First-principles data

Q: What does r2SCAN give for monoclinic HfScLa2P4 (P2/m)?
A: The worst-axis ρ_0λ is 26.4 ×10⁻¹⁶ Ω m².

Task: estimate the r2SCAN result for monoclinic Ir2BaP2 (C2/c).
Answer: computed band gap 0.00 eV

Task: estimate the r2SCAN result for monoclinic Al5Rh3Mg2 (C2/c).
Answer: spectral width of the hyperbolic regime 0.00 eV and average imaginary part of the interband relative permittivity (800–2500 nm) 42

Task: estimate the r2SCAN result for tetragonal CuMgLa6 (I4/mmm).
Answer: number of electrons in occupied 5d states per La atom 2.4, barycentre of the filled part of the La 5d band referenced to the Fermi energy -1.03 eV, number of electrons in occupied 4f states per La atom 0.1, barycentre of the filled part of the La 4f band referenced to the Fermi energy -0.69 eV, number of electrons in occupied 3d states per Cu atom 9.7 and barycentre of the filled part of the Cu 3d band referenced to the Fermi energy -2.62 eV

Q: What does r2SCAN give for rhombohedral uranium oxytetrafluoride (UOF4) (R3m)?
A: The average Bader volume per U atom is 14.1 Å3, the average Bader volume per O atom is 18.2 Å3 and the average Bader volume per F atom is 15.8 Å3.

Task: estimate the r2SCAN+rVV10 result for rhombohedral La8GeP3Te4 (R-3m).
Answer: Drude plasma frequency 3.31 eV, root mean square (RMS) electron velocity on the Fermi surface 5.68 ×10⁵ m/s, interconnect figure of merit ρλ 26.4 ×10⁻¹⁶ Ω m², lowest Drude plasma frequency 2.76 eV, maximum plasma energy ħω_p 3.55 eV and ρλ product along the best axis 23.3 ×10⁻¹⁶ Ω m²

Task: estimate the r2SCAN result for Mg6MnS8 (Fm-3m).
Answer: G 47.8 GPa, elastic modulus 117 GPa, negative ratio of transverse to axial strain 0.22, density ρ 2.76 g/cc, bulk modulus −V(∂P/∂V) 70.7 GPa and Ranganathan–Ostoja-Starzewski anisotropy index 0.00

Task: estimate the r2SCAN+rVV10 result for monoclinic HgTl2Br2 (P21/m).
Answer: distance between the nearest thallium and bromine atoms 3.11 angstrom and NN Hg–Hg separation 3.17 angstrom

Task: estimate the r2SCAN result for FeRuPtGa (F-43m).
Answer: wavelength of the reflectance dip 530 nm and R at the reflectance dip 51 %

Q: What does r2SCAN give for Li3NpSn2S6 (C2/m)?
A: The distance between the nearest neptunium and sulfur atoms is 2.69 angstrom, the distance between the nearest lithium and sulfur atoms is 2.70 angstrom and the distance between the nearest tin and sulfur atoms is 2.78 angstrom.

Task: estimate the r2SCAN result for Ca3Pd7As4 (C2/m).
Answer: color coordinate L* 73, CIELAB a* -1, CIELAB yellow-blue coordinate b* 3 and metric chroma C*_ab 3

Q: What does r2SCAN give for MgGa6Al (P4/mmm)?
A: The volume-normalised absorption cross-section of a small spherical particle in water over 400–700 nm is 6.5 μm²/μm³ and the volume-normalised absorption cross-section of a small spherical particle in water over 700–1350 nm is 3.0 μm²/μm³.